DFT results

According to r²SCAN, the (10-10) surface of PrIr3B2 (P6/mmm) has a surface energy per unit area of 2.28 J m⁻².
At the PBE level, the (110) surface plane of La<sub>3</sub>Ga (Pm-3m) shows a surface energy per unit area of 0.77 J m⁻².
According to r²SCAN, the (10-14) surface plane of ZnSc<sub>2</sub>Ga<sub>2</sub>O<sub>7</sub> (R3m) has a surface energy per unit area of 1.38 J m⁻².
At the PBE level, the (001) surface plane of LaScSi (P4/nmm) shows a surface energy per unit area of 0.57 J m⁻².
At the r²SCAN level, the (100) surface plane of PaRu<sub>3</sub>B (Pm-3m) shows a surface energy per unit area of 2.65 J m⁻².
According to r²SCAN, the (001) surface plane of Y<sub>2</sub>MgNi<sub>2</sub> (P4/mbm) (spin polarisation off) has a surface energy per unit area of 1.36 J m⁻².
At the r²SCAN level, the (103) surface plane of SrAgSF (P4/nmm) shows a surface energy per unit area of 0.69 J m⁻².
According to r²SCAN, the (0001) surface of BaLaCu4 (P6/mmm) has a surface energy per unit area of 0.82 J m⁻².
At the PBE level, the (110) surface plane of γ-TiCu (P4/nmm) shows a surface energy per unit area of 1.82 J m⁻².
According to r²SCAN, the (201) surface of LaPt2Sn2 (P4/nmm) has a surface energy per unit area of 1.05 J m⁻².
According to r²SCAN+rVV10, the (211) surface plane of La<sub>2</sub>P (Fm-3m) has a surface energy per unit area of 1.07 J m⁻².
At the PBE level, the (100) surface plane of La<sub>2</sub>Si (I4/mcm) (remark: perhaps lowered by a distortion) shows a surface energy per unit area of 0.86 J m⁻².
At the r²SCAN level, the (11-20) surface plane of ZnSc<sub>2</sub>Al<sub>2</sub>O<sub>7</sub> (R3m) shows a surface energy per unit area of 1.40 J m⁻².
According to r²SCAN, the (0001) surface plane of YMgGeI (P3m1) (remark: perhaps lowered by a distortion) has a surface energy per unit area of 0.11 J m⁻².
According to PBE, the (001) surface plane of CsNi<sub>2</sub>P<sub>2</sub> (I4/mmm) (spin polarisation off) has a surface energy per unit area of 0.26 J m⁻².
According to PBE, the (110) surface of Sr3Pb (Pm-3m) has a surface energy per unit area of 0.35 J m⁻².
At the r²SCAN+rVV10 level, the (0001) surface plane of Ag<sub>2</sub>Cd<sub>3</sub>Cl<sub>8</sub> (R-3m) shows a surface energy per unit area of 0.10 J m⁻².
At the r²SCAN+rVV10 level, the (0001) surface plane of TlPb<sub>2</sub>Cl<sub>2</sub>F<sub>5</sub> (R3m) shows a surface energy per unit area of 0.10 J m⁻².
According to r²SCAN, the (10-12) surface of WB4 (P63/mmc) has a surface energy per unit area of 3.40 J m⁻².
At the PBE level, the (100) surface plane of RhHg<sub>2</sub> (P4/mmm) (different surface termination) shows a surface energy per unit area of 0.78 J m⁻².
According to PBE, the (111) surface plane of CaScPd<sub>2</sub> (Fm-3m) has a surface energy per unit area of 0.96 J m⁻².
At the r²SCAN level, the (110) surface plane of Li<sub>2</sub>BeO<sub>2</sub> (I-42d) shows a surface energy per unit area of 1.11 J m⁻².
At the PBE level, the (111) surface of LiPt2Ga (Fm-3m) shows a surface energy per unit area of 1.10 J m⁻².
According to r²SCAN+rVV10, the (310) surface plane of α-CsPbI<sub>3</sub> (Pm-3m) (remark: perhaps lowered by a distortion) has a surface energy per unit area of 0.18 J m⁻².